AlN(10-10), with one NH2 on each top Al and one H on each top N, band of the Al-N stretch of NH2 bonded to Al and Hf (mixed with the antisymmetric Al-N stretch of NH bonded to three Al; one mode per cell) at the reacting site after the step N-H* + HfCl4 → N-HfCl3* + HCl, 0.9 nm² cell by DFT (PBEsol) (remark: not checked against measurements; the product may have lower forms) -> surface-normal component of the infrared intensity per cell 23 km/mol
hydroxylated α-cristobalite SiO<sub>2</sub>(101) (single silanols, 4.9 OH/nm²), band of the antisymmetric Mo-Cl stretch of Cl bonded to Mo (one mode per cell) at the reacting site after the step O-MoCl4* + AlEt3 → O-MoEtCl3* + AlEt2Cl (earlier: MoCl5 binds at O-H and loses Cl as HCl), cell covering 1.6 square nanometres by DFT (PBEsol) (remark: not checked against measurements; another conformer than in r2SCAN+rVV10; the product may have lower forms; less sure, as it couples to atoms that were held) -> surface-normal component of the infrared intensity per cell 0.0 km/mol
hydroxylated α-Al<sub>2</sub>O<sub>3</sub>(0001) surface with 15.3 bridging OH groups per nm², band of the bend of OH bonded to two Al (the highest in wavenumber of 3 such; 2 modes per cell) at the reacting site after the step O-H* + (O)2HfCl2* → (O)3HfCl* + HCl (earlier: HfCl4 binds at O-H and loses Cl as HCl, then the grafted group loses Cl as HCl to another O-H), cell covering 1.4 square nanometres by DFT (PBEsol) (remark: not checked against measurements; the product may have lower forms) -> surface-normal component of the infrared intensity per cell 5.7 km/mol
Si(100)-(2×1):H with one H bonded to each Si of every dimer, band of the symmetric stretch of H bonded to two B (the higher in wavenumber of 2 such; one mode per cell) at the reacting site after the step Si-H* + B2H6 → Si-B2H5* + H2, cell covering 1.2 square nanometres by DFT (PBEsol) (remark: not checked against measurements; the product may have lower forms) -> surface-normal component of the infrared intensity per cell 0.0 km/mol
zinc-blende ZnS(110), with one H2S for each top Zn, a third of them split into SH and H, band of the rock of SH2 bonded to Zn (the lower in wavenumber of 2 such; 2 modes per cell) at the reacting site after the step S-H* + MoO2Cl2 → S-MoO2Cl* + HCl, 1.2 nm² cell by rev-vdW-DF2 (remark: not checked against measurements; the product may have lower forms) -> surface-normal component of the infrared intensity per cell 0.1 km/mol
bare ruthenium (0001) substrate, band of the antisymmetric deformation of CH3 bonded to three Ru (2 modes per cell) at the reacting site after the step AlMe2(OiPr) → AlMe(OiPr)* + Me*, cell covering 1.0 square nanometres by rev-vdW-DF2 (remark: not checked against measurements; the product may have lower forms) -> surface-normal component of the infrared intensity per cell 0.1 km/mol
bare iridium (111) substrate, band of the symmetric N-C stretch of CH3 bonded to N (one mode per cell) at the reacting site before the step NMe2* + H* → HNMe2 (earlier: HNMe2 dissociates at a bond to H), cell covering 1.0 square nanometres by rev-vdW-DF2 (remark: not checked against measurements) -> surface-normal component of the infrared intensity per cell 5.4 km/mol
β-Si<sub>3</sub>N<sub>4</sub>(0001) (NH<sub>2</sub>: 6.0 nm⁻², NH: 6.0 nm⁻²), band of the N-H stretch of weakly hydrogen-bonded NH2 bonded to Hf and Si (the lower in wavenumber of 2 such; one mode per cell) at the reacting site after the step N-H* + HfI4 → N-HfI3* + HI, cell covering 1.5 square nanometres by DFT (PBEsol) (remark: not checked against measurements; the product may have lower forms) -> surface-normal component of the infrared intensity per cell 44 km/mol
bare molybdenum (110) substrate, band of the twist of NH2 bonded to Mo and N (mixed with the rock of NH2 bonded to Mo and N; one mode per cell) at the reacting site after the step N2H4 → NHNH2* + H* (N2H4 dissociates at a bond to H), cell covering 1.1 square nanometres by r2SCAN+rVV10 (remark: not checked against measurements; the product may have lower forms) -> surface-normal component of the infrared intensity per cell 0.0 km/mol
otherwise H-covered Ge(001)-2×1, with its top layer of Si, band of the antisymmetric stretch of H bonded to two Si (one mode per cell) at the reacting site after the step Cl* + H* → HCl(g) (with both atoms from the first of two neighbouring top atoms that aren't dimerised (SiH-Cl and SiH-H); each site atom also has an outer H), 2.6 nm² cell by DFT (PBEsol) (remark: not checked against measurements; the product may have lower forms) -> surface-normal component of the infrared intensity per cell 2.1 km/mol
GaN(10-10), with one NH2 on each top Ga and one H on each top N, band of the rock of NH2 bonded to Ga (the lower in wavenumber of 2 such; one mode per cell) at the reacting site after the step N-H* + HfCl4 → N-HfCl3* + HCl, 1.0 nm² cell by rev-vdW-DF2 (remark: not checked against measurements; the product may have lower forms) -> surface-normal component of the infrared intensity per cell 0.3 km/mol
amorphous InGaZnO<sub>4</sub> surface with 6.9 OH groups per nm², band of the bend of OH bonded to Ga (the lower in wavenumber of 2 such; one mode per cell) at the reacting site after the step O-ZrCl3* + H2O → O-ZrCl2(OH)* + HCl (earlier: ZrCl4 binds at O-H and loses Cl as HCl), cell covering 1.2 square nanometres by DFT (PBEsol) (remark: not checked against measurements; one small patch, and a learned potential made the glass; other bonds also changed, which the equation doesn't show; the product may have lower forms; rough, from few k-points) -> in-plane IR intensity per cell (x + y) 110 km/mol
hydroxylated monoclinic HfO<sub>2</sub>(-111) with terminal and bridging OH densities of 2.3 and 2.3 nm⁻² respectively, band of the Hf-O stretch of O bonded to Hf and Si (mixed with the skeletal bend at Si bonded to two C, N and O; one mode per cell) at the reacting site after the step O-H* + SiMe2(NMe2)2 → O-SiMe2(NMe2)* + HNMe2, cell covering 1.3 square nanometres by rev-vdW-DF2 (remark: not checked against measurements; the product may have lower forms; less sure, as it couples to atoms that were held) -> surface-normal component of the infrared intensity per cell 27 km/mol
bare cobalt (0001) substrate, band of the antisymmetric deformation of CH3 bonded to C (2 modes per cell) at the reacting site after the step EtSH → SEt* + H* (EtSH dissociates at a bond to H), cell covering 0.8 square nanometres by r2SCAN+rVV10 (remark: not checked against measurements; the product may have lower forms) -> surface-normal component of the infrared intensity per cell 3.3 km/mol
bare InP(110), band of the antisymmetric deformation of CH3 bonded to Si (mixed with the antisymmetric deformation of CH3 bonded to N; 7 modes per cell) at the reacting site after the step SiMe3(NMe2) → SiMe3* + NMe2*, 1.5 nm² cell by DFT (PBEsol) (remark: not checked against measurements; the product may have lower forms) -> surface-normal component of the infrared intensity per cell 4.8 km/mol
bare aluminum (111) substrate, band of the rock of CH3 bonded to Al (2 modes per cell) at the reacting site after the step SiMe3* → SiMe2* + Me* (earlier: SiMe3(NMe2) dissociates at its bond to NMe2), cell covering 1.1 square nanometres by r2SCAN+rVV10 (remark: not checked against measurements; the product may have lower forms) -> surface-normal component of the infrared intensity per cell 9.5 km/mol